First-principles data

When Cu₂CdGeTe₂S₂ in C2 is calculated with r²SCAN, the density is 5.50 g/cm³, the energy above competing phases is 42 meV/atom and the cohesive energy is 3.24 eV/atom.
When CuNbSe2 in Pnma (no spin) is calculated with r2SCAN+rVV10, the density is 6.96 g/cm³, the cohesive energy is 4.76 eV/atom and the states at Fermi level is 0.026 per eV per atom.
When Pt₄Si₇ in R3̄m is calculated with r²SCAN, the density is 9.24 g/cm³, the energy above competing phases is 27 meV/atom, the cohesive energy is 5.51 eV/atom and the states at Fermi level is 0.21 per eV per atom.
When Ag7V8O24 in P1 is calculated with r²SCAN, the density is 5.21 g/cm³, the cohesive energy is 5.09 eV/atom and the states at Fermi level is 0.175 per eV per atom.
When SbSI in P-3m1 is calculated with r2SCAN+D4, the density is 4.98 g/cm³ and the energy above competing phases is 91 meV/atom. When SbSI (phase not stated) is measured, the density is 5250 kg/m³ (273 K).
We ran r²SCAN on Pt₄B in P4/nmm and found that its density is 18.87 g/cm³, its energy above competing phases is 61 meV/atom, its cohesive energy is 5.91 eV/atom and its states at Fermi level is 0.54 per eV per atom.
When Sc₄ZrTi₂N₈ in Immm is calculated with r²SCAN, the density is 4.62 g/cm³, the energy above competing phases is 117 meV/atom, the cohesive energy is 6.49 eV/atom and the states at Fermi level is 0.10 per eV per atom.
We ran r²SCAN on GaF in Pbcm and found that its density is 4.28 g/cm³ and its cohesive energy is 3.48 eV/atom.
When C14 Mo₂Co₃Si is calculated with GGA-PBEsol, the density is 9.38 g/cm³, the energy above competing phases is -37 meV/atom and the states at Fermi level is 1.19 per eV per atom.
When HfNbB₄ in Cmcm is calculated with r²SCAN, the density is 9.13 g/cm³, the energy above competing phases is -4 meV/atom, the cohesive energy is 7.18 eV/atom and the states at Fermi level is 0.22 per eV per atom.
We ran r²SCAN on TaCo₅ in Pmmn and found that its density is 11.17 g/cm³, its energy above competing phases is 94 meV/atom, its cohesive energy is 5.24 eV/atom and its states at Fermi level is 0.68 per eV per atom.
When SmZnAsO in R3̄m is calculated with HSE, the density is 6.90 g/cm³ and the energy above competing phases is 29 meV/atom.
We ran GGA-PBEsol on Pd₁₆S₇ in I4̄3m and found that its density is 9.11 g/cm³, its energy above competing phases is -6 meV/atom and its states at Fermi level is 0.70 per eV per atom.
We ran r2SCAN+rVV10 on As₂O₅ in P4₁2₁2 and found that its density is 4.49 g/cm³, its energy above competing phases is -153 meV/atom and its cohesive energy is 4.17 eV/atom. In experiments on As2O5 (P212121), the cohesive energy is 4.0329 eV per atom (0 K). In experiments on As2O5 (amorphous), the density is 4.32 g/cm³ (298 K).
We ran r²SCAN on CaMg₃AlO₄N in R3m and found that its density is 3.63 g/cm³, its energy above competing phases is 152 meV/atom and its cohesive energy is 5.30 eV/atom.
We ran r²SCAN on BeAl₇Ta₁₆O₄₈ in Amm2 and found that its density is 8.33 g/cm³, its energy above competing phases is 48 meV/atom and its cohesive energy is 7.11 eV/atom.
When KZnZrF₇ in Cmcm is calculated with r²SCAN, the density is 3.88 g/cm³, the energy above competing phases is 18 meV/atom and the cohesive energy is 4.87 eV/atom.
When TiTaFeCoAs2 in Pmn21 is calculated with r²SCAN, the density is 9.25 g/cm³, the energy above competing phases is 36 meV/atom and the cohesive energy is 5.24 eV/atom.
We ran r2SCAN+rVV10 on SrCa2SnTe4 in P4/mmm and found that its density is 4.95 g/cm³, its energy above competing phases is 24 meV/atom and its cohesive energy is 4.00 eV/atom.
We ran r2SCAN+rVV10 on AgVMoS4 in Pmma and found that its density is 4.83 g/cm³ and its cohesive energy is 4.63 eV/atom.
When Y₄PI₅ in C2/m is calculated with r2SCAN+rVV10, the density is 5.27 g/cm³, the energy above competing phases is 6 meV/atom, the cohesive energy is 4.37 eV/atom and the states at Fermi level is 0.28 per eV per atom.
When PbSbF₇ in P2₁/c is calculated with r²SCAN, the density is 5.54 g/cm³, the energy above competing phases is 6 meV/atom and the cohesive energy is 3.85 eV/atom.
When Li₁₉Zr₉CN₁₇ in Cm is calculated with r²SCAN, the density is 4.34 g/cm³ and the cohesive energy is 4.90 eV/atom.
We ran r²SCAN on LaGdO₃ in Pnma and found that its density is 7.24 g/cm³, its energy above competing phases is 36 meV/atom and its cohesive energy is 6.96 eV/atom.